DFT results

Crystal  Case  Theory  Remark  Result
a-SiO2 (4.1 OH/nm²)  reaction O-H* + Ru(EtCp)2 → O-Ru(EtCp)* + EtCpH (Ru(EtCp)2 = bis(ethylcyclopentadienyl)ruthenium) at a full inhibitor layer of dichlorodimethylsilane (bound by SiMe2Cl2 + H* → SiC2H6Cl* + HCl; 2.8 per nm²), less one molecule per cell,, 1.45 nm² cell  ωB97M-V//r2SCAN+rVV10  not checked against measurements; one patch of a glass that a learned potential made; the slab has a lower form  transition-state energy (relative to the separated reactants) 1.76 eV; activation barrier (from the adsorbed state) 2.75 eV; reaction energy (from the separated reactants to the adsorbed products) 1.06 eV; reaction energy (from the separated reactants to the separated products) 1.89 eV
a-Al2O3 (7.2 OH/nm²)  reaction Mo(CO)6 → Mo(CO)5* + CO at a full inhibitor layer of ethanol (bound by EtOH + OH* → C2H5O* + H2O; 5.4 per nm²), 1.11 nm² cell  r2SCAN+rVV10  not checked against measurements; a higher saddle may lie on the way; a surface atom is drawn up, over an unknown barrier; an unconfirmed saddle; one patch of a glass that a learned potential made; the slab has a lower form  transition-state energy (relative to the separated reactants) 2.28 eV; activation barrier (from the adsorbed state) 2.86 eV
a-Si3N4 slab terminated by NH2 (4.3 nm⁻²) and NH (4.3 nm⁻²)  reaction N-H* + Ru(EtCp)2 → N-Ru(EtCp)* + EtCpH (Ru(EtCp)2 = bis(ethylcyclopentadienyl)ruthenium) at a full inhibitor layer of trichloro(propyl)silane (bound by Si(nPr)Cl3 + H* → SiC3H7Cl2* + HCl; 2.6 per nm²), 1.16 nm² cell  optB88-vdW//r2SCAN+rVV10  not checked against measurements; a higher saddle may lie on the way; its edge-sharing tetrahedra may be unusually reactive; one patch of a glass that a learned potential made; the slab has a lower form  transition-state energy (relative to the separated reactants) 2.89 eV; activation barrier (from the adsorbed state) 4.07 eV; shift of the transition-state energy by the inhibitor (inhibited less uninhibited surface, each at its best site) 1.59 eV
bare W(110) slab  reaction [C2H6N]* + HfCl4 → Cl* + [C2H6N]HfCl3 at a full inhibitor layer of bis(dimethylamino)dimethylsilane (bound by SiMe2(NMe2)2 → SiC4H12N* + C2H6N*; 1.3 per nm²), 1.48 nm² cell  optB88-vdW//r2SCAN+rVV10  not checked against measurements  transition-state energy (relative to the separated reactants) 0.08 eV; activation barrier (from the adsorbed state) 0.60 eV; reaction energy (from the separated reactants to the adsorbed products) -0.62 eV; reaction energy (from the separated reactants to the separated products) 0.20 eV
bare Ru(0001) slab  reaction Hf(OtBu)4 → C16H35HfO4* + H* (by C-H scission; Hf(OtBu)4 = tetrakis(tert-butoxo)hafnium) at a full inhibitor layer of trimethoxy(propyl)silane (bound by Si(nPr)(OMe)3 → SiC6H15O3* + ½ H2; 1.9 per nm²), less one molecule per cell,, 1.57 nm² cell  optB88-vdW//r2SCAN+rVV10  not checked against measurements  transition-state energy (relative to the separated reactants) -0.66 eV; activation barrier (from the adsorbed state) 0.88 eV; shift of the transition-state energy by the inhibitor (inhibited less uninhibited surface, each at its best site) 1.06 eV; reaction energy (from the separated reactants to the adsorbed products) -1.39 eV
a-HfO2 (6.7 OH/nm²)  reaction Hf(NEtMe)4 → HfC12H32N4(H)* (in which the surface's O-H bond parts, with what it took from the surface in brackets; Hf(NEtMe)4 = tetrakis(ethylmethylamido)hafnium) at a full inhibitor layer of (dimethylamino)trimethylsilane (bound by SiMe3(NMe2) + H* → SiC3H9* + C2H7N; 2.5 per nm²), 1.19 nm² cell  ωB97M-V//r2SCAN+rVV10  not checked against measurements; an unconfirmed saddle; one patch of a glass that a learned potential made  transition-state energy (relative to the separated reactants) -0.42 eV; activation barrier (from the adsorbed state) 0.71 eV; shift of the transition-state energy by the inhibitor (inhibited less uninhibited surface, each at its best site) 1.23 eV